Relaxed structures from a DFT study of these cases:
- H2 adsorbed on amorphous Al2O3 with 7.2 OH per nm², carrying the product of O-H* + Mo(PhEt)2 → O-Mo(PhEt)(PhEt·H)*
- the reaction Mo(PhEt)(PhEt·H)* + H2 → Mo(PhEt·H)(H2)* + PhEt on amorphous Al2O3 with 7.2 OH per nm², carrying the product of O-H* + Mo(PhEt)2 → O-Mo(PhEt)(PhEt·H)*
- the reaction Mo(PhEt)(PhEt·H)* + H2 → MoH(PhEt)* + PhEt·H2 on amorphous Al2O3 with 7.2 OH per nm², carrying the product of O-H* + Mo(PhEt)2 → O-Mo(PhEt)(PhEt·H)*

They can include metastable forms and reference structures, such as a clean host or a free molecule. Learned potentials proposed many of the starting structures, and made any amorphous part.

A slab (Al72C16H50MoO122), relaxed in r2SCAN+rVV10 with the first 104 atoms held:
261
Lattice="14.9465 0 0 -0.4733 14.8365 0 0 0 30" pbc="T T F"
H 10.179 3.767 6
H 2.469 11.185 6
H 1.038 0.044 6.198
H 8.275 7.462 6.198
H 3.041 3.541 6.731
H 10.277 10.959 6.731
O 0.355 0.411 6.761
O 10.582 3.503 6.828
O 7.592 7.829 6.761
O 2.872 10.921 6.828
H 12.92 3.476 7.071
H 5.21 10.894 7.071
O 3.419 3.941 7.52
O 10.655 11.36 7.52
H 5.532 0.909 7.611
H 12.769 8.327 7.611
O 12.959 4.206 7.703
H 6.51 6.627 7.696
O 5.249 11.624 7.703
H 13.746 14.045 7.696
O 0.908 3.279 7.923
O 9.609 5.759 7.856
O 8.144 10.697 7.923
O 1.899 13.177 7.856
O 2.869 1.349 8.008
O 5.553 1.782 8.013
O 10.106 8.767 8.008
O 12.79 9.2 8.013
O 9.796 0.95 8.106
Al 0.861 1.464 8.097
Al 9.611 2.621 8.104
O 7.967 3.343 8.13
Al 11.228 4.802 8.081
O 2.086 8.368 8.106
Al 8.097 8.882 8.097
Al 1.901 10.039 8.104
O 0.257 10.761 8.13
Al 3.518 12.22 8.081
O 6.422 5.827 8.281
O 13.659 13.245 8.281
Al 8.092 5.105 8.485
Al 0.382 12.523 8.485
Al 4.02 2.601 8.626
O 11.853 6.381 8.639
Al 11.257 10.019 8.626
O 4.143 13.8 8.639
O 14.058 1.818 8.656
O 6.348 9.236 8.656
Al 2.06 4.405 8.78
Al 10.14 7.227 8.85
Al 9.296 11.824 8.78
Al 2.43 14.646 8.85
Al 14.329 3.702 8.858
Al 6.62 11.12 8.858
O 3.364 5.818 9.201
O 10.6 13.236 9.201
Al 6.812 2.434 9.336
O 10.482 3.667 9.326
Al 14.048 9.853 9.336
O 2.772 11.086 9.326
Al 10.332 0.011 9.432
O 1.192 0.202 9.424
Al 2.622 7.429 9.432
O 8.428 7.62 9.424
O 5.396 3.583 9.509
O 0.506 5.039 9.528
Al 5.085 5.312 9.5
O 12.633 11.001 9.509
O 7.743 12.458 9.528
Al 12.322 12.73 9.5
O 2.82 3.28 9.972
O 10.057 10.698 9.972
Al 12.64 7.015 10.114
Al 4.93 14.433 10.114
O 6.635 0.832 10.174
Al 13.199 1.684 10.16
O 8.344 5.219 10.245
O 13.872 8.251 10.174
Al 5.489 9.102 10.16
O 0.634 12.638 10.245
O 11.574 0.961 10.329
O 3.864 8.38 10.329
O 13.266 3.426 10.36
O 5.556 10.844 10.36
O 3.74 0.205 10.503
O 10.977 7.623 10.503
O 8.234 2.634 10.619
O 0.524 10.052 10.619
Al 7.493 6.852 10.739
O 1.411 7.275 10.674
Al -0.216 14.27 10.739
O 8.648 14.694 10.674
Al 9.451 3.925 10.782
Al 1.741 11.344 10.782
O 5.783 6.028 10.955
O 13.02 13.446 10.955
O 13.334 5.786 11.122
O 5.624 13.205 11.122
Al 0.322 5.853 11.183
Al 7.559 13.271 11.183
O 14.385 0.993 11.252
O 6.675 8.411 11.252
Al 7.978 1.094 11.604
Al 0.268 8.512 11.604
Al 2.665 3.561 11.64
Al 9.896 10.967 11.641
Al 12.516 4.331 11.696
Al 4.806 11.744 11.697
O 3.016 11.846 11.936
O 10.711 4.454 11.953
Al 2.943 0.416 12.092
Al 11.056 0.902 12.087
Al 10.181 7.823 12.09
Al 3.327 8.342 12.095
O 1.129 4.363 12.208
O 8.622 6.93 12.214
O 8.363 11.789 12.193
O 0.889 14.407 12.198
O 4.017 4.33 12.496
O 11.242 11.74 12.503
O 9.557 1.694 12.567
O 2.833 2.114 12.587
O 0.146 6.913 12.624
O 1.824 9.12 12.593
O 10.056 9.514 12.582
O 7.376 14.339 12.62
O 12.374 2.01 12.684
Al 5.185 5.748 12.686
O 4.652 9.451 12.671
Al 12.429 13.139 12.679
O 6.657 1.709 12.778
O 13.868 9.117 12.766
Al 13.976 1.207 12.904
Al 6.24 8.648 12.896
O 3.729 6.914 13.063
O 10.946 14.312 13.065
O 11.384 7.183 13.18
O 3.686 14.654 13.185
O 6.649 4.766 13.333
O 13.88 12.145 13.347
O 12.713 4.509 13.505
O 6.236 7.058 13.53
O 4.992 11.927 13.51
O 13.453 14.442 13.501
Al 7.822 6.279 13.712
Al 0.111 13.654 13.679
Al 5.455 0.785 13.775
Al 10.85 4.848 13.807
Al 12.677 8.191 13.775
Al 3.114 12.216 13.802
Al 6.655 3.113 13.85
Al 0.703 3.807 13.893
Al 13.921 10.497 13.897
Al 7.923 11.245 13.871
O 14.5 2.475 13.987
Al 3.669 3.391 14.024
O 6.788 9.907 13.965
Al 10.908 10.813 14.031
O 1.514 12.735 14.205
Al 9.486 2.048 14.308
O 9.123 5.155 14.339
Al 0.357 6.87 14.33
Al 1.73 9.485 14.349
Al 7.581 14.283 14.323
O 5.071 2.439 14.521
Al 12.561 2.763 14.453
O 10.805 3.16 14.536
O 12.289 9.842 14.521
Al 4.85 10.189 14.466
O 3.091 10.552 14.567
H 8.701 4.244 14.661
O 8.089 2.932 14.814
O 2.075 3.056 14.817
O 0.127 5.182 14.811
O 9.292 10.522 14.795
O 7.352 12.61 14.8
O 9.494 0.329 14.879
O 3.929 5.054 14.902
Al 3.51 6.966 14.94
O 13.63 7.188 14.912
O 8.551 7.435 14.946
O 1.814 7.727 14.885
O 11.154 12.473 14.924
Al 10.732 14.378 14.923
O 5.926 14.628 14.924
O 1.13 0.023 14.997
O 0.278 10.151 14.959
Al 13.179 5.414 15.081
Al 5.452 12.841 15.084
O 12.312 1.068 15.19
O 4.63 8.495 15.185
O 11.403 5.729 15.338
O 3.703 13.136 15.37
Al 8.778 9.035 15.646
Al 1.496 1.584 15.677
Al 2.052 13.787 15.65
O 13.117 3.769 15.938
H 3.993 4.984 15.869
Al 9.876 6.489 15.854
O 5.432 11.192 15.937
H 11.096 12.401 15.892
H 5.112 8.32 16.001
H 12.599 0.979 16.107
H 0.994 11.902 16.23
H 13.925 3.375 16.324
O 10.286 8.267 16.344
H 6.234 10.802 16.339
O 2.906 0.653 16.449
H 13.265 12.657 16.625
H 3.78 0.946 16.715
O 3.614 6.634 16.699
O 10.759 14.081 16.697
H 11.038 8.617 16.82
O 7.592 9.561 16.806
O 1.248 12.642 16.81
O 0.34 2.173 16.852
H 12.3 10.463 17.091
H 1.585 9.691 17.214
H 10.186 14.621 17.24
O 9.2 5.83 17.29
H 3.251 7.28 17.305
H 14.315 8.918 17.253
H 3.359 11.388 17.269
H 14.44 14.677 17.39
H 9.296 4.898 17.479
H 0.552 7.642 17.486
H 7.409 8.987 17.551
H 0.666 2.545 17.672
C 13.469 12.773 17.683
C 14.651 8.15 17.953
H 10.456 11.984 17.966
H 13.85 7.416 18.07
C 1.812 10.208 18.141
C 14.13 13.949 18.128
H 10.013 10.28 18.178
C 12.169 10.654 18.163
C 3.098 10.985 18.245
C 10.722 11.055 18.476
H 3.951 10.358 18.558
C 13.111 11.745 18.57
H 12.418 9.728 18.691
Mo 0.479 12.109 18.761
H 3.37 13.025 19.145
C 2.806 12.101 19.208
C 0.083 8.736 19.306
C 1.054 9.886 19.261
H 10.598 11.222 19.548
C -0.418 14.119 19.458
H 0.55 0.186 19.787
H 0.55 7.955 19.921
H 14.136 9.042 19.859
C 13.489 11.934 19.934
C 1.199 10.729 20.408
C 2.081 11.847 20.37
C 14.206 13.077 20.373
H 13.27 11.142 20.643
H 2.083 12.541 21.202
H 0.616 10.526 21.297
H 14.513 13.154 21.408
H 13.895 11.58 23.644
H -0.33 11.475 23.778

A slab (Al72C16H50MoO122), relaxed in r2SCAN+rVV10 with the first 104 atoms held:
261
Lattice="14.9465 0 0 -0.4733 14.8365 0 0 0 30" pbc="T T F"
H 10.179 3.767 6
H 2.469 11.185 6
H 1.038 0.044 6.198
H 8.275 7.462 6.198
H 3.041 3.541 6.731
H 10.277 10.959 6.731
O 0.355 0.411 6.761
O 10.582 3.503 6.828
O 7.592 7.829 6.761
O 2.872 10.921 6.828
H 12.92 3.476 7.071
H 5.21 10.894 7.071
O 3.419 3.941 7.52
O 10.655 11.36 7.52
H 5.532 0.909 7.611
H 12.769 8.327 7.611
O 12.959 4.206 7.703
H 6.51 6.627 7.696
O 5.249 11.624 7.703
H 13.746 14.045 7.696
O 0.908 3.279 7.923
O 9.609 5.759 7.856
O 8.144 10.697 7.923
O 1.899 13.177 7.856
O 2.869 1.349 8.008
O 5.553 1.782 8.013
O 10.106 8.767 8.008
O 12.79 9.2 8.013
O 9.796 0.95 8.106
Al 0.861 1.464 8.097
Al 9.611 2.621 8.104
O 7.967 3.343 8.13
Al 11.228 4.802 8.081
O 2.086 8.368 8.106
Al 8.097 8.882 8.097
Al 1.901 10.039 8.104
O 0.257 10.761 8.13
Al 3.518 12.22 8.081
O 6.422 5.827 8.281
O 13.659 13.245 8.281
Al 8.092 5.105 8.485
Al 0.382 12.523 8.485
Al 4.02 2.601 8.626
O 11.853 6.381 8.639
Al 11.257 10.019 8.626
O 4.143 13.8 8.639
O 14.058 1.818 8.656
O 6.348 9.236 8.656
Al 2.06 4.405 8.78
Al 10.14 7.227 8.85
Al 9.296 11.824 8.78
Al 2.43 14.646 8.85
Al 14.329 3.702 8.858
Al 6.62 11.12 8.858
O 3.364 5.818 9.201
O 10.6 13.236 9.201
Al 6.812 2.434 9.336
O 10.482 3.667 9.326
Al 14.048 9.853 9.336
O 2.772 11.086 9.326
Al 10.332 0.011 9.432
O 1.192 0.202 9.424
Al 2.622 7.429 9.432
O 8.428 7.62 9.424
O 5.396 3.583 9.509
O 0.506 5.039 9.528
Al 5.085 5.312 9.5
O 12.633 11.001 9.509
O 7.743 12.458 9.528
Al 12.322 12.73 9.5
O 2.82 3.28 9.972
O 10.057 10.698 9.972
Al 12.64 7.015 10.114
Al 4.93 14.433 10.114
O 6.635 0.832 10.174
Al 13.199 1.684 10.16
O 8.344 5.219 10.245
O 13.872 8.251 10.174
Al 5.489 9.102 10.16
O 0.634 12.638 10.245
O 11.574 0.961 10.329
O 3.864 8.38 10.329
O 13.266 3.426 10.36
O 5.556 10.844 10.36
O 3.74 0.205 10.503
O 10.977 7.623 10.503
O 8.234 2.634 10.619
O 0.524 10.052 10.619
Al 7.493 6.852 10.739
O 1.411 7.275 10.674
Al -0.216 14.27 10.739
O 8.648 14.694 10.674
Al 9.451 3.925 10.782
Al 1.741 11.344 10.782
O 5.783 6.028 10.955
O 13.02 13.446 10.955
O 13.334 5.786 11.122
O 5.624 13.205 11.122
Al 0.322 5.853 11.183
Al 7.559 13.271 11.183
O 14.385 0.993 11.252
O 6.675 8.411 11.252
Al 7.978 1.094 11.604
Al 0.268 8.512 11.604
Al 2.665 3.561 11.64
Al 9.896 10.968 11.64
Al 12.515 4.33 11.696
Al 4.806 11.743 11.697
O 3.016 11.847 11.935
O 10.711 4.455 11.954
Al 2.943 0.416 12.092
Al 11.056 0.903 12.087
Al 10.183 7.823 12.091
Al 3.329 8.343 12.095
O 1.129 4.362 12.209
O 8.623 6.929 12.214
O 8.362 11.789 12.193
O 0.89 14.407 12.198
O 4.017 4.33 12.497
O 11.241 11.742 12.501
O 9.556 1.694 12.567
O 2.833 2.115 12.588
O 0.146 6.913 12.626
O 1.825 9.12 12.59
O 10.055 9.514 12.582
O 7.376 14.339 12.62
O 12.373 2.011 12.682
Al 5.184 5.748 12.686
O 4.653 9.455 12.668
Al 12.428 13.139 12.678
O 6.657 1.709 12.778
O 13.868 9.117 12.767
Al 13.975 1.208 12.904
Al 6.24 8.649 12.896
O 3.731 6.916 13.064
O 10.946 14.313 13.065
O 11.387 7.185 13.18
O 3.686 14.653 13.185
O 6.649 4.766 13.333
O 13.88 12.146 13.345
O 12.712 4.509 13.505
O 6.237 7.059 13.531
O 4.993 11.928 13.511
O 13.452 14.442 13.5
Al 7.823 6.279 13.71
Al 0.111 13.653 13.678
Al 5.454 0.786 13.776
Al 6.654 3.114 13.85
Al 10.849 4.847 13.807
Al 12.68 8.192 13.779
Al 3.114 12.217 13.801
Al 0.703 3.806 13.893
Al 13.921 10.498 13.896
Al 7.923 11.246 13.871
O 14.498 2.475 13.988
Al 3.667 3.39 14.024
O 6.789 9.907 13.966
Al 10.908 10.814 14.03
O 1.513 12.734 14.205
Al 9.485 2.048 14.308
O 9.122 5.155 14.341
Al 0.359 6.87 14.332
Al 1.731 9.486 14.345
Al 7.582 14.284 14.323
O 5.07 2.44 14.52
Al 12.561 2.764 14.453
O 10.805 3.16 14.537
O 12.29 9.844 14.52
Al 4.852 10.191 14.466
O 3.092 10.552 14.564
H 8.699 4.243 14.662
O 8.089 2.933 14.813
O 2.072 3.052 14.819
O 0.127 5.182 14.81
O 9.293 10.523 14.793
O 7.353 12.611 14.801
O 9.495 0.33 14.88
O 3.922 5.054 14.902
Al 3.511 6.968 14.942
O 13.633 7.19 14.921
O 8.553 7.437 14.941
O 1.815 7.729 14.884
O 11.154 12.474 14.922
Al 10.734 14.379 14.923
O 5.927 14.629 14.924
O 1.13 0.021 14.996
O 0.28 10.153 14.954
Al 13.178 5.415 15.08
Al 5.452 12.843 15.085
O 12.313 1.069 15.189
O 4.634 8.498 15.185
O 11.402 5.731 15.337
O 3.702 13.136 15.37
Al 8.777 9.036 15.643
Al 1.491 1.581 15.681
Al 2.05 13.783 15.651
O 13.116 3.77 15.938
H 3.992 4.981 15.869
Al 9.874 6.49 15.853
O 5.432 11.195 15.938
H 11.1 12.4 15.89
H 5.155 8.31 15.974
H 12.609 0.976 16.103
H 0.985 11.906 16.22
H 13.923 3.376 16.327
O 10.282 8.268 16.346
H 6.234 10.806 16.341
O 2.898 0.647 16.456
O 3.617 6.634 16.699
H 13.259 12.681 16.657
O 10.765 14.083 16.697
H 3.761 0.937 16.756
H 11.023 8.618 16.839
O 7.59 9.562 16.802
O 1.244 12.637 16.81
O 0.333 2.166 16.855
H 1.414 9.644 17.109
H 12.31 10.454 17.092
H 3.298 11.256 17.169
H 10.197 14.629 17.241
O 9.198 5.834 17.291
H 3.313 7.313 17.301
H 9.28 4.899 17.473
H 14.465 14.67 17.457
H 7.439 9.013 17.574
H 0.656 2.521 17.683
C 13.474 12.771 17.716
H 10.468 12.005 17.937
C 1.708 10.126 18.038
H 10 10.307 18.144
C 3.036 10.827 18.133
H 14.42 8.677 18.171
C 12.162 10.651 18.161
C 14.155 13.927 18.181
H 3.864 10.147 18.402
C 10.715 11.073 18.45
H 1.335 7.1 18.595
C 13.112 11.728 18.585
H 12.388 9.726 18.698
Mo 0.481 12.047 18.749
C -0.038 8.69 19.15
C 2.824 11.921 19.142
H 3.43 12.819 19.089
C 0.968 9.802 19.171
H 3.093 0.397 19.362
H -0.109 6.54 19.443
C 0.635 7.337 19.398
H 10.578 11.243 19.521
C -0.37 14.06 19.51
H 3.508 0.846 19.786
H 0.605 0.114 19.856
H 14.137 8.863 19.906
C 13.5 11.884 19.949
H 1.188 7.338 20.34
C 1.186 10.589 20.344
C 2.115 11.669 20.313
C 14.25 12.999 20.403
H 13.275 11.079 20.64
H 0.617 10.384 21.242
H 2.171 12.339 21.163
H -0.377 13.049 21.437

A slab (Al72C16H48MoO122), relaxed in r2SCAN+rVV10 with the first 104 atoms held:
259
Lattice="14.9465 0 0 -0.4733 14.8365 0 0 0 30" pbc="T T F"
H 10.179 3.767 6
H 2.469 11.185 6
H 1.038 0.044 6.198
H 8.275 7.462 6.198
H 3.041 3.541 6.731
H 10.277 10.959 6.731
O 0.355 0.411 6.761
O 10.582 3.503 6.828
O 7.592 7.829 6.761
O 2.872 10.921 6.828
H 12.92 3.476 7.071
H 5.21 10.894 7.071
O 3.419 3.941 7.52
O 10.655 11.36 7.52
H 5.532 0.909 7.611
H 12.769 8.327 7.611
O 12.959 4.206 7.703
H 6.51 6.627 7.696
O 5.249 11.624 7.703
H 13.746 14.045 7.696
O 0.908 3.279 7.923
O 9.609 5.759 7.856
O 8.144 10.697 7.923
O 1.899 13.177 7.856
O 2.869 1.349 8.008
O 5.553 1.782 8.013
O 10.106 8.767 8.008
O 12.79 9.2 8.013
O 9.796 0.95 8.106
Al 0.861 1.464 8.097
Al 9.611 2.621 8.104
O 7.967 3.343 8.13
Al 11.228 4.802 8.081
O 2.086 8.368 8.106
Al 8.097 8.882 8.097
Al 1.901 10.039 8.104
O 0.257 10.761 8.13
Al 3.518 12.22 8.081
O 6.422 5.827 8.281
O 13.659 13.245 8.281
Al 8.092 5.105 8.485
Al 0.382 12.523 8.485
Al 4.02 2.601 8.626
O 11.853 6.381 8.639
Al 11.257 10.019 8.626
O 4.143 13.8 8.639
O 14.058 1.818 8.656
O 6.348 9.236 8.656
Al 2.06 4.405 8.78
Al 10.14 7.227 8.85
Al 9.296 11.824 8.78
Al 2.43 14.646 8.85
Al 14.329 3.702 8.858
Al 6.62 11.12 8.858
O 3.364 5.818 9.201
O 10.6 13.236 9.201
Al 6.812 2.434 9.336
O 10.482 3.667 9.326
Al 14.048 9.853 9.336
O 2.772 11.086 9.326
Al 10.332 0.011 9.432
O 1.192 0.202 9.424
Al 2.622 7.429 9.432
O 8.428 7.62 9.424
O 5.396 3.583 9.509
O 0.506 5.039 9.528
Al 5.085 5.312 9.5
O 12.633 11.001 9.509
O 7.743 12.458 9.528
Al 12.322 12.73 9.5
O 2.82 3.28 9.972
O 10.057 10.698 9.972
Al 12.64 7.015 10.114
Al 4.93 14.433 10.114
O 6.635 0.832 10.174
Al 13.199 1.684 10.16
O 8.344 5.219 10.245
O 13.872 8.251 10.174
Al 5.489 9.102 10.16
O 0.634 12.638 10.245
O 11.574 0.961 10.329
O 3.864 8.38 10.329
O 13.266 3.426 10.36
O 5.556 10.844 10.36
O 3.74 0.205 10.503
O 10.977 7.623 10.503
O 8.234 2.634 10.619
O 0.524 10.052 10.619
Al 7.493 6.852 10.739
O 1.411 7.275 10.674
Al -0.216 14.27 10.739
O 8.648 14.694 10.674
Al 9.451 3.925 10.782
Al 1.741 11.344 10.782
O 5.783 6.028 10.955
O 13.02 13.446 10.955
O 13.334 5.786 11.122
O 5.624 13.205 11.122
Al 0.322 5.853 11.183
Al 7.559 13.271 11.183
O 14.385 0.993 11.252
O 6.675 8.411 11.252
Al 7.978 1.094 11.604
Al 0.268 8.512 11.604
Al 2.665 3.561 11.639
Al 9.896 10.968 11.641
Al 12.516 4.331 11.696
Al 4.806 11.744 11.697
O 3.016 11.846 11.936
O 10.711 4.454 11.954
Al 2.943 0.416 12.092
Al 11.056 0.903 12.087
Al 10.181 7.823 12.09
Al 3.327 8.342 12.096
O 1.13 4.363 12.209
O 8.622 6.93 12.214
O 8.362 11.788 12.193
O 0.889 14.407 12.198
O 4.018 4.33 12.496
O 11.242 11.741 12.502
O 9.557 1.694 12.567
O 2.833 2.114 12.587
O 0.146 6.913 12.624
O 1.824 9.121 12.592
O 10.057 9.514 12.582
O 7.376 14.339 12.62
O 12.374 2.01 12.684
Al 5.185 5.748 12.686
O 4.652 9.451 12.672
Al 12.428 13.139 12.679
O 6.658 1.709 12.778
O 13.868 9.117 12.767
Al 13.976 1.207 12.904
Al 6.241 8.648 12.897
O 3.729 6.914 13.063
O 10.946 14.312 13.065
O 11.384 7.183 13.18
O 3.686 14.654 13.184
O 6.649 4.766 13.333
O 13.88 12.145 13.346
O 12.713 4.509 13.505
O 6.236 7.058 13.531
O 4.992 11.926 13.511
O 13.453 14.442 13.501
Al 7.822 6.28 13.712
Al 0.111 13.653 13.678
Al 5.455 0.785 13.775
Al 10.849 4.848 13.807
Al 12.677 8.191 13.775
Al 3.114 12.214 13.802
Al 6.655 3.113 13.85
Al 0.703 3.807 13.893
Al 13.922 10.498 13.897
Al 7.923 11.244 13.871
O 14.5 2.475 13.987
Al 3.669 3.39 14.023
O 6.789 9.906 13.966
Al 10.908 10.814 14.03
O 1.514 12.735 14.204
Al 9.486 2.048 14.308
O 9.123 5.156 14.34
Al 0.356 6.869 14.33
Al 1.729 9.485 14.348
Al 7.582 14.283 14.323
O 5.071 2.439 14.521
Al 12.561 2.763 14.454
O 10.805 3.16 14.537
O 12.29 9.843 14.521
Al 4.85 10.187 14.468
O 3.091 10.551 14.567
H 8.7 4.244 14.662
O 8.09 2.933 14.814
O 2.075 3.055 14.818
O 0.127 5.182 14.811
O 9.293 10.522 14.793
O 7.352 12.609 14.8
O 9.494 0.329 14.88
O 3.929 5.054 14.9
Al 3.507 6.965 14.94
O 13.63 7.188 14.912
O 8.552 7.437 14.944
O 1.812 7.728 14.883
O 11.154 12.473 14.923
Al 10.733 14.378 14.923
O 5.926 14.628 14.924
O 1.13 0.022 14.997
O 0.279 10.153 14.96
Al 13.178 5.414 15.081
Al 5.452 12.841 15.084
O 12.312 1.068 15.191
O 4.629 8.493 15.187
O 11.403 5.729 15.338
O 3.703 13.136 15.369
Al 8.779 9.036 15.645
Al 2.052 13.785 15.65
Al 1.496 1.583 15.678
O 13.117 3.769 15.938
H 3.989 4.983 15.868
Al 9.876 6.49 15.853
O 5.432 11.192 15.938
H 11.098 12.401 15.891
H 5.113 8.317 16.003
H 12.601 0.978 16.107
H 0.994 11.898 16.226
H 13.925 3.374 16.324
O 10.286 8.268 16.343
H 6.235 10.804 16.34
O 2.906 0.651 16.45
H 13.267 12.647 16.617
H 3.78 0.943 16.717
O 3.6 6.629 16.698
O 10.761 14.08 16.697
H 11.035 8.615 16.827
O 7.597 9.567 16.806
O 1.248 12.638 16.808
O 0.339 2.171 16.852
H 12.301 10.452 17.086
H 1.59 9.688 17.215
H 10.187 14.62 17.241
O 9.2 5.833 17.291
H 3.231 7.273 17.302
H 14.321 8.91 17.251
H 3.361 11.389 17.271
H 14.437 14.67 17.382
H 9.297 4.901 17.482
H 0.56 7.637 17.488
H 7.436 9.012 17.571
H 0.665 2.542 17.673
C 13.467 12.765 17.676
C 14.657 8.144 17.952
H 10.452 11.969 17.958
H 13.858 7.408 18.069
C 1.816 10.205 18.142
C 14.127 13.942 18.12
H 10.015 10.265 18.177
C 12.17 10.644 18.157
C 3.099 10.986 18.247
C 10.722 11.043 18.47
H 3.954 10.361 18.562
C 13.109 11.738 18.563
H 12.421 9.72 18.686
Mo 0.477 12.104 18.757
H 3.366 13.028 19.144
C 2.803 12.103 19.207
C 0.087 8.732 19.306
C 1.056 9.883 19.261
H 10.6 11.214 19.542
C -0.423 14.114 19.451
H 0.54 0.184 19.78
H 0.553 7.952 19.923
H 14.138 9.038 19.856
C 13.485 11.928 19.927
C 1.198 10.728 20.407
C 2.078 11.848 20.369
C 14.2 13.073 20.366
H 13.264 11.138 20.636
H 2.078 12.543 21.2
H 0.616 10.524 21.297
H 14.502 13.154 21.403
